Simulation summary

Calculations on W3Ni (Pm-3m) with DFT (PBEsol) yield a volume of 14.4 Å³/atom. As measured, bulk GeO2 (hexagonal, quartz type, P3121) has a band gap of 6.6 eV. Calculations on quartz-type GeO2 (0001) (d_slab = 5.7 Å) with HSE06@PBE yield a calculated smallest direct gap of 3.896 eV. With DFT (PBE), we obtain for the (11-20) surface of Cu2CdSn (P-6m2) (8.4 Å film) a surface energy of 0.74 J/m2. Calculations on monoclinic Ta3NbO10 (Pm, no. 6) with HSE06@PBE yield a calculated band gap of 4.69 eV. Measurements on bulk AlN (zincblende, F-43m) find a band gap of 5.4 eV (indirect). Calculations on cubic AlN (110) (F-43m, no. 216) (d_slab = 7.8 Å) with DFT (PBE) yield a calculated band gap of 2.28 eV. With DFT (PBEsol), we obtain for rhombohedral GaAlO3 (R3, no. 146) a lattice constant a of 4.899 Å and a lattice constant c of 13.81 Å. With DFT (PBE), we obtain for trigonal TaMoN2 (10-10) (P-3m1, no. 164) (d_slab = 7.5 Å) a density of states within about 0.2 eV of the Fermi level of 0.457 states/eV per atom. With PET-OMAD-S (machine-learned potential), we obtain for SrCuP (P63/mmc) a volume of 20.1 Å³/atom. Calculations on tetragonal NbNO (100) (I41md, no. 109) (d_slab = 3.9 Å) with DFT (PBEsol) yield a surface energy of 0.62 J/m2. With SevenNet-l3i5 (machine-learned potential), we obtain for monoclinic CdSnO3 (001) (C2/m, no. 12) (d_slab = 7.0 Å) a surface energy of 0.84 J/m2. In the lab, BiCu (P63/mmc) shows a band gap of 0 eV (NiAs type, a metal, no gap). With DFT (r2SCAN), we obtain for hexagonal BiCu (P63/mmc, no. 194) a calculated band gap of 0.00 eV. Calculations on a sheet of TiCrCl6 (C2) (2 layers) with DFT-LDA yield a largest spin moment on one atom of 2.855 μB. With DFT (PBEsol), we obtain for rhombohedral YAlO3 (11-20) (R-3c, no. 167) (d_slab = 7.9 Å) an ionization energy of 6.50 eV. Calculations on an isolated sheet of hexagonal ZrSe2 (P63/mmc, no. 194) (1L) with PET-MAD-S 1.6 (machine-learned potential) (remark: doubtful: it includes the strain energy of another functional's geometry) yield a formation energy of -1.40 eV/atom. With SevenNet-0 (machine-learned potential), we obtain for monoclinic Si2GeO6 (C2, no. 5) an energy of mixing from SiO2 and GeO2 in the P3121 structure of 12.71 meV/atom. Calculations on a neutral Ga-site vacancy (V_{Ga}) in cubic spinel ZnGa2O4 (28 atoms per supercell) with DFT-LDA yield a net spin moment of the cell of 3 μB and a largest spin moment on one atom of 0.425 μB. Calculations on a neutral Mo-site vacancy (V_{Mo}) (11-fold site) in monoclinic Mo3Al8 (C2/m, no. 12) (33 atoms per supercell) with DFT-LDA yield a density of states within about 0.4 eV of the Fermi level of 0.288 states/eV per atom. With DFT (r2SCAN), we obtain for orthorhombic Fe3NiP2 (100) (Pmn21, no. 31) (d_slab = 3.5 Å) (remark: doubtful: it includes the strain energy of another functional's geometry) a surface energy of 1.74 J/m2. Calculations on substitutional Al on the Si site (Al_{Si}) in rhombohedral WSiC2 (R3m, no. 160) (substituted fraction x = 1/7) with DFT-LDA yield a density of states within about 0.4 eV of the Fermi level of 0.374 states/eV per atom. Calculations on Ge substituting for In (next to 4 P) in In2Al3P4As (R3m) (1 in 8) with DFT (PBEsol) (remark: doubtful) yield a net spin moment of the cell of 0.149 μB and a largest spin moment on one atom of 0.018 μB. With DFT (r2SCAN), we obtain for substitutional Ti on the Lu site (Ti_{Lu}) in cubic LuH2 (substituted fraction x = 1/8) a density of states within about 0.4 eV of the Fermi level of 0.199 states/eV per atom. With DFT (PBEsol), we obtain for rhombohedral GeSb2Te4 (10-11) (R-3m, no. 166) (d_slab = 3.7 Å) a work function of 4.89 eV. Calculations on B2 LuAu (Pm-3m) with DFT (PBE) yield a density of states within about 0.4 eV of the Fermi level of 0.535 states/eV per atom. With PET-OMat-S (machine-learned potential), we obtain for Hf2ZrTiO8 (C222) a volume of 13.7 Å³/atom.